DFT results

With PBEsol on r2SCAN+rVV10 geometries, we obtain for a freestanding (110)-oriented nonpolar Pbcn Hf0.5Zr0.5O2 thin film with a thickness of 4 cation layers (indexed on a 5.0 × 5.7 × 5.2 Å cell, Hf and Zr in alternate planes, with 3 H2O taken up on each face per 39 Å² cell) (remark: not checked against measurements; it may have no barrier to the lower form; only metastable) an excess energy over the bulk monoclinic (P21/c) polymorph and free H2O molecules at 0 K of 38.6 meV per cation.